tetragonal MnBaGe in P4/nmm by WC => net moment 1.18 μB per atom
tetragonal TlLi2AsS4 in I-42m by MACE-MPA-0 (machine-learned potential) => energy of formation -0.64 eV per atom
tetragonal AgPtW in P4/nmm, under biaxial strain of -2.4% in the (001) plane by GGA-PBEsol (remark: without LO-TO splitting) => top optical phonon 222 cm⁻¹
MgTe in F-43m by PBEsol+D3(BJ)-ATM (remark: without LO-TO splitting) => top optical phonon 250 cm⁻¹ [measured: MgTe (phase not stated): zone-centre TO phonon = 235 cm⁻¹ (300 K, Raman spectroscopy)]
LaBiO2Te in I4mm by MACE-MPA-0+D3(BJ) (machine-learned potential) => lowest optical phonon at the zone centre (negative if imaginary) 57.01 cm⁻¹
orthorhombic AlIn4PAs4 in Imm2, +3% [100] uniaxial strain, lateral dimensions fixed by r²SCAN => energy relative to the unstrained cell 8.148 meV/atom, uniaxial stress, positive in tension 3.175 GPa
monoclinic TiTa2HfN2 in Pm by GGA-PBEsol => longitudinal speed of sound in a polycrystal 5.766 km/s, transverse speed of sound in a polycrystal 3.263 km/s, elastic Debye temperature 456.9 K
Mn4Pt3Ni in P4/mmm by GGA-PBEsol => elastic constant C13 167.2 GPa, elastic constant C33 235.7 GPa, elastic constant C44 115.3 GPa, largest spin moment on one atom 3.842 μB, Poisson's ratio (Hill average) 0.321, longitudinal speed of sound in a polycrystal 4.608 km/s
monoclinic Mo5Ta in P2/m, uniaxially strained by -2% along [100] by EAM (force field) => volume 15.8 Å³ per atom
orthorhombic ThCd2S4 in Cmmm by MGGAC => hole mass (harmonic mean over directions) 0.548 m_e
cubic GaMn2W in Fm-3m by r²SCAN+rVV10 => energy of formation -0.03 eV per atom
orthorhombic Al2Pt2NiCa in Cmmm by r²SCAN => energy of formation -0.94 eV per atom
ZrMoSe3Te in P3m1 by r²SCAN+rVV10 => volume 24.0 Å³ per atom
monoclinic AgCsO2 in C2/c by SevenNet-l3i5 (machine-learned potential) (remark: without LO-TO splitting) => top optical phonon 560 cm⁻¹
MnPt5 in Cmmm, +2% biaxial strain in the (010) plane by HISS (remark: doubtful) => volume 15.3 Å³ per atom
Zr3TeSe5 in P31m, on the lattice of Ti3TeSe5 by HSE06+D3(BJ) => theoretical band gap 0.00 eV
tetragonal AgHf3 in P4/mmm by LDA => lowest optical phonon at the zone centre (negative if imaginary) 89.38 cm⁻¹
orthorhombic MoW2Ta in Immm, at a pressure of 4 GPa by r²SCAN => longest distance from Ta to its first shell of neighbours 2.790 Å, change in volume -1.374 %
cubic CdBa2SeO6 in Fm-3m by MACE-MPA-0+D3(BJ) (machine-learned potential) => shear modulus (Hill average) 55.58 GPa, Young's modulus (Hill average) 141.5 GPa, elastic constant C11 172.5 GPa, elastic constant C12 69.34 GPa, elastic constant C44 58.43 GPa, Poisson's ratio (Hill average) 0.273
monoclinic Ga2SeTe2 in Cm by GGA-PBEsol => volume 28.9 Å³ per atom
BaPdGa in P-6m2 by HSE => lowest optical phonon at the zone centre (negative if imaginary) 71.93 cm⁻¹
rhombohedral GeAs2Te4 in R-3m, under biaxial strain of +1.2% in the (0001) plane by rVV10 (remark: without LO-TO splitting) => top optical phonon 174 cm⁻¹
CuGa2AsS2 in I-4m2 by PBEsol+D3(BJ) (remark: without LO-TO splitting) => top optical phonon 364 cm⁻¹
orthorhombic Ir2VNbO8 in Immm by TM => density of states within about 0.4 eV of the Fermi level 0.356 states/eV per atom, spin polarisation near the Fermi level 19.69 %, largest spin moment on one atom 1.081 μB